According to r²SCAN, the (10-12) facet of Ge3TeSe2 (space group P3m1) has a specific surface energy of 0.19 J/m2.
According to HSE, Gd2AgO4 (space group Cmce) has a theoretical bandgap of 1.19 eV.